harmonic transition-state theory on optB88-vdW//rev-vdW-DF2 run on reaction NiCl2* + SiCl3* → NiCl* + SiCl4* on Ni-terminated δ-Ni2Si(100) (axes b < a < c) (remark: the same calculation in rev-vdW-DF2 missed its lab check on barriers; further bonds break past the saddle) finished: log10 of the forward rate coefficient in s⁻¹ per surface site at 200 °C, for unit coverages of the reactants = 1.9, log10 of the forward rate coefficient in s⁻¹ per surface site at 300 °C, for unit coverages of the reactants = 3.8, log10 of the forward rate coefficient in s⁻¹ per surface site at 400 °C, for unit coverages of the reactants = 5.1, log10 of the backward rate constant in site⁻¹ s⁻¹ at 300 °C and unit coverages = 12.7
harmonic transition-state theory on optB88-vdW//rev-vdW-DF2 run on splitting of an adsorbed H2 molecule into 2 H adatoms on F-precovered Ir(111), F coverage 7.8 nm⁻², 1.03 nm² cell (remark: the same calculation in rev-vdW-DF2 missed its lab check on clean surfaces' barriers; an adsorbed state may be short-lived) finished: log10 of the rate constant of the forward reaction in s⁻¹ at 200 °C = 12.9, log10 of the rate constant of the forward reaction in s⁻¹ at 300 °C = 13.0, log10 of the rate constant of the forward reaction in s⁻¹ at 400 °C = 13.0